Computed values

orthorhombic WReP (Pnma); r²SCAN; volume: 14.0 Å³ per atom
Nd3Zn3Ge4 (I-43d); r2SCAN+rVV10; formation energy: -0.58 eV per atom
orthorhombic NbFe4Al5 (Amm2); PBEsol; net magnetic moment: 0.00 μB per atom
triclinic Bi8B27O36F9 (P1); r2SCAN+rVV10; density: 4.21 g/cm³; energy above competing phases: 49 meV/atom; cohesive energy: 6.10 eV/atom